First-principles data

| compound | symmetry | system | theory | remark | result |
|---|---|---|---|---|---|
| Sn3SrTe4 | R-3m | temperature: 300 | Boltzmann equation in r2SCAN+rVV10 | - | Tr(κ_L)/3 at 300 K from DFT (r2SCAN) and the Boltzmann transport equation 0.99 W m⁻¹ K⁻¹; κ_lat along the lowest-conductivity axis (T = 300 K, BTE, r²SCAN) 0.86 W m⁻¹ K⁻¹; anisotropy factor κ_lat(max)/κ_lat(min) at T = 300 K from the BTE with the r2SCAN meta-GGA 1.21; mean ratio of phonon line width to phonon frequency at 300 K (DFT-BTE, r2SCAN) 6.08 %; coherence fraction κ_C/(κ_P + κ_C) at 300 K from r2SCAN BTE calculations 35.70 % |
| BeHg2Te3 | Cc | temperature: 300 | Boltzmann equation in r2SCAN | - | Tr(κ_L)/3 at 300 K from DFT (r2SCAN) and the Boltzmann transport equation 0.72 W m⁻¹ K⁻¹; κ_lat along the lowest-conductivity axis (T = 300 K, BTE, r²SCAN) 0.64 W m⁻¹ K⁻¹; anisotropy factor κ_lat(max)/κ_lat(min) at T = 300 K from the BTE with the r2SCAN meta-GGA 1.21; mean phonon Γ/ω (r2SCAN, 300 K) 5.0 %; proportion of the phonon thermal conductivity due to interband tunnelling at 300 K in r2SCAN 13.22 % |
| CaTe | F-43m | temperature: 300 | Boltzmann equation in r2SCAN | - | Tr(κ_L)/3 at 300 K from DFT (r2SCAN) and the Boltzmann transport equation 3.90 W m⁻¹ K⁻¹; κ_lat along the lowest-conductivity axis (T = 300 K, BTE, r²SCAN) 3.90 W m⁻¹ K⁻¹; anisotropy factor κ_lat(max)/κ_lat(min) at T = 300 K from the BTE with the r2SCAN meta-GGA 1.00; mean ratio of phonon line width to phonon frequency at 300 K (DFT-BTE, r2SCAN) 1.58 %; coherence fraction κ_C/(κ_P + κ_C) at 300 K from r2SCAN BTE calculations 1.44 % |
| VNiO4 | C2/c | temperature: 300 | Boltzmann equation in r2SCAN | without scattering by spins | Tr(κ_L)/3 at 300 K from DFT (r2SCAN) and the Boltzmann transport equation 11.77 W m⁻¹ K⁻¹; κ_lat along the lowest-conductivity axis (T = 300 K, BTE, r²SCAN) 8.72 W m⁻¹ K⁻¹; anisotropy factor κ_lat(max)/κ_lat(min) at T = 300 K from the BTE with the r2SCAN meta-GGA 1.74 |